a free-standing (110) film of 8 cation layers cut from cubic (fluorite, Fm-3m) CeO2, with 2 × (O replaced by 2 F) on each face per 42 Å² cell
functional: r2SCAN+rVV10
remark: not checked against measurements
effective co-ordination number of cation layer 1, counting inwards from each face and averaging the two: 6.0
effective co-ordination number of cation layer 2, counting inwards from each face and averaging the two: 7.9
effective co-ordination number of cation layer 3, counting inwards from each face and averaging the two: 8.0
effective co-ordination number of cation layer 4, counting inwards from each face and averaging the two: 8.0

substrate-free Hf0.5Zr0.5O2 film with a thickness of 2 cation layers, cut parallel to the (100) plane of the polar Pca21 crystal, polar axis c, Hf and Zr in alternate planes, bare, faces named by its polarization as cut
functional: r2SCAN+rVV10
remark: not checked against measurements; the film left that phase as it relaxed, and what it became depends on the search
layer-resolved ECoN, cation layer 1 from the positive (P+) polar surface: 4.5
layer-resolved ECoN, cation layer 2 from the positive (P+) polar surface: 4.5